Within PBE+U, rutile-type nickelous fluoride is found to have a largest spin moment on one atom of 1.870 μB. When it is measured, the ordered moment is 2 μB (tetragonal, for Ni, 23 K).